Ca$_2$CdO$_3$ (No. 71) by r2SCAN => elastic Debye temperature θ$_D$ 521.5 K
MoBiF$_6$ (No. 148) by HSE06+BSE => ground-state direct-exciton binding energy 3.418 eV, lowest optically allowed excitonic transition energy 2.895 eV
Ti3Ru4Ni2Al3 (P-3m1), P-3m1 order with 33% unlike pairs by PBEsol => formation energy -0.7 eV per atom
Ag$_2$Si$_3$ (No. 194) by PET-OMAD-S (machine-learned potential) => atomic volume 18 Å3/atom
InAl3BP5 (R3m) by PET-MAD-S 1.6 (machine-learned potential) => atomic volume 20 Å3/atom
Sr2CoPO6 (Fm-3m) by MACE-MPA-0 (machine-learned potential) => atomic volume 11 Å3/atom
IrNiCuAl (No. 47) by revTPSS (remark: doubtful: it includes the strain energy of another functional's geometry) => formation energy -0.4 eV per atom
M-GdNbO$_4$, -2% uniaxial strain along [010] by PET-OMat-S (machine-learned potential) => elastic strain energy 2.526 meV per atom, stress along the uniaxial loading direction (positive for tension) -3.184 GPa
In$_4$NP$_2$Sb (No. 25) by PET-MAD-S 1.6 (machine-learned potential) => arithmetic mean of the Voigt and Reuss shear moduli 27.47 GPa, E$_{VRH}$ 72.84 GPa, Voigt-Reuss-Hill Poisson ratio ν$_{VRH}$ 0.326, estimated Vickers hardness (empirical correlation) 4.147 GPa, polycrystalline P-wave velocity 4.388 km/s, polycrystalline transverse sound velocity 2.230 km/s
SnGeSe$_2$ (No. 2) by r2SCAN => atomic volume 25 Å3/atom
Li$_2$InScSSe$_3$ (No. 1), on the lattice of Li2InAlSSe3 by HSE06 => calculated bandgap energy 3.4 eV
Pb$_4$HgSeTe$_4$ (No. 139) by r2SCAN => median of the optical transition energies 2.221 eV